Simulation summary

Q: What does r2SCAN+rVV10 with independent particles and HSE06's gap, at long wavelengths give for Sn2AgLiTe3 (No. 160) (gap: HSE06, wavelength: 589, thickness: 500)?
A: The long-wave refractive index by independent particles is 4.51 and the long-wave birefringence by independent particles is 0.363.

Q: What does phonons alone in r2SCAN, at 300 K give for TiZr3Sb2 (No. 115)?
A: The mean free path of electrons at 300 K in r2SCAN is 6.9 nm.

Task: estimate the r2SCAN+D4 result for ScOCl (No. 59).
Answer: lowest optical vibration at Γ 76 cm⁻¹, highest vibration at Γ, with the longitudinal shift 668 cm⁻¹ and least principal static permittivity 4.38

Q: What does r2SCAN+rVV10 give for Li3NaI4 (No. 29)?
A: The lowest optical vibration at Γ is 14 cm⁻¹ and the highest vibration at Γ, with the longitudinal shift is 328 cm⁻¹.

Q: What does r2SCAN meta-GGA give for GaPd2 (No. 62)?
A: The density is 10.71 g/cm³, the energy above competing phases is -35 meV/atom, the cohesive energy is 4.32 eV/atom and the states at Fermi level is 0.40 per eV per atom.

Task: estimate the DFT (PBEsol) result for MoWTiC3 (No. 160).
Answer: resistivity at 300 K 32.1 μΩ cm

Q: What does r2SCAN+rVV10 give for CdLi4P2 (No. 160)?
A: The computed band gap is 1.50 eV.

Task: estimate the HSE06 hybrid DFT result for VRbB2O6 (No. 31).
Answer: computed least direct gap 3.97 eV